Within r²SCAN, SnIn7Mg4 (P-1) is found to have an electrons per atom (filled shells, In 5s) of 1.4, a band centre from the Fermi level (filled shells, In 5s) of -5.02 eV, an electrons per atom (filled shells, In 5p) of 2.3, a band centre from the Fermi level (filled shells, In 5p) of -3.36 eV, an electrons per atom (filled shells, Sn 5s) of 1.6 and a band centre from the Fermi level (filled shells, Sn 5s) of -6.66 eV.
Within r2SCAN+rVV10, C9H10CeNO12 (P-1) is found to have an electrons per atom (filled shells, Ce 4f) of 1.1, a band centre from the valence band top (filled shells, Ce 4f) of -0.30 eV, an electrons per atom (filled shells, C 2p) of 1.9, a band centre from the valence band top (filled shells, C 2p) of -7.41 eV, an electrons per atom (filled shells, O 2p) of 4.7 and a band centre from the valence band top (filled shells, O 2p) of -6.01 eV.
C10H6Br2O (P212121) was studied in r2SCAN+rVV10, where its electrons per atom (filled shells, Br 4p) equals 5.0 and its band centre from the valence band top (filled shells, Br 4p) equals -2.94 eV.
RuNiCr2 (I4/mmm) was studied in r²SCAN, where its electrons per atom (filled shells, Cr 3d) equals 5.0, its band centre from the Fermi level (filled shells, Cr 3d) equals -2.08 eV, its electrons per atom (filled shells, Ni 3d) equals 8.8, its band centre from the Fermi level (filled shells, Ni 3d) equals -2.05 eV, its electrons per atom (filled shells, Ru 4d) equals 7.4 and its band centre from the Fermi level (filled shells, Ru 4d) equals -2.82 eV.
Within r²SCAN, SnInPd (F-43m) is found to have an electrons per atom (filled shells, Pd 4d) of 9.3, a band centre from the Fermi level (filled shells, Pd 4d) of -3.66 eV, an electrons per atom (filled shells, In 5s) of 1.1, a band centre from the Fermi level (filled shells, In 5s) of -5.82 eV, an electrons per atom (filled shells, In 5p) of 1.9 and a band centre from the Fermi level (filled shells, In 5p) of -3.69 eV.
Mn4ZnSiC2 (P-6m2) was studied in r²SCAN, where its electrons per atom (filled shells, Mn 3d) equals 5.7, its band centre from the Fermi level (filled shells, Mn 3d) equals -2.98 eV, its electrons per atom (filled shells, Zn 3d) equals 10, its band centre from the Fermi level (filled shells, Zn 3d) equals -7.37 eV, its electrons per atom (filled shells, Si 3p) equals 2.9 and its band centre from the Fermi level (filled shells, Si 3p) equals -4.82 eV.
AlNb4Ta (C2/m) was studied in r²SCAN, where its electrons per atom (filled shells, Ta 5d) equals 3.9, its band centre from the Fermi level (filled shells, Ta 5d) equals -1.84 eV, its electrons per atom (filled shells, Nb 4d) equals 4.3, its band centre from the Fermi level (filled shells, Nb 4d) equals -1.90 eV, its electrons per atom (filled shells, Al 3p) equals 2.3 and its band centre from the Fermi level (filled shells, Al 3p) equals -2.65 eV.
PtRuMnV (Pmmm) was studied in r²SCAN, where its electrons per atom (filled shells, V 3d) equals 3.8, its band centre from the Fermi level (filled shells, V 3d) equals -2.15 eV, its electrons per atom (filled shells, Mn 3d) equals 5.5, its band centre from the Fermi level (filled shells, Mn 3d) equals -2.85 eV, its electrons per atom (filled shells, Ru 4d) equals 7.4 and its band centre from the Fermi level (filled shells, Ru 4d) equals -2.61 eV.
MgZrNi2Sb2 (I-42d) was studied in r²SCAN, where its electrons per atom (filled shells, Sb 5p) equals 4.0 and its band centre from the valence band top (filled shells, Sb 5p) equals -3.79 eV.
Within r2SCAN+rVV10, PbH3SBr3 (Cm) is found to have an electrons per atom (filled shells, Br 4p) of 5.5 and a band centre from the valence band top (filled shells, Br 4p) of -1.59 eV.
ZnHf4 (I4/mmm) was studied in r²SCAN, where its electrons per atom (filled shells, Hf 5d) equals 3.1, its band centre from the Fermi level (filled shells, Hf 5d) equals -1.65 eV, its electrons per atom (filled shells, Zn 3d) equals 9.9 and its band centre from the Fermi level (filled shells, Zn 3d) equals -7.38 eV.
Within r2SCAN+rVV10, KH3S2 (Cmc2_1) is found to have an electrons per atom (filled shells, K 3p) of 6.0, a band centre from the valence band top (filled shells, K 3p) of -12.86 eV, an electrons per atom (filled shells, H 1s) of 0.7, a band centre from the valence band top (filled shells, H 1s) of -5.87 eV, an electrons per atom (filled shells, S 3p) of 4.8 and a band centre from the valence band top (filled shells, S 3p) of -2.06 eV.
EuTeO4 (P2) was studied in r²SCAN, where its electrons per atom (filled shells, Te 5p) equals 1.4, its band centre from the Fermi level (filled shells, Te 5p) equals -6.65 eV, its electrons per atom (filled shells, O 2p) equals 4.9 and its band centre from the Fermi level (filled shells, O 2p) equals -4.00 eV.
Ga3Cu2Hf2 (Cmcm) was studied in r²SCAN, where its electrons per atom (filled shells, Ga 4p) equals 2.6 and its band centre from the Fermi level (filled shells, Ga 4p) equals -3.14 eV.
Within r²SCAN, AlLaSi2 (Pnma) is found to have an electrons per atom (filled shells, Si 3p) of 2.8 and a band centre from the Fermi level (filled shells, Si 3p) of -3.88 eV.
Within r²SCAN, InZnF3 (Pm-3m) is found to have an electrons per atom (filled shells, Zn 3d) of 10, a band centre from the valence band top (filled shells, Zn 3d) of -5.29 eV, an electrons per atom (filled shells, In 5s) of 1.9, a band centre from the valence band top (filled shells, In 5s) of -1.40 eV, an electrons per atom (filled shells, In 5p) of 0.5 and a band centre from the valence band top (filled shells, In 5p) of -4.65 eV.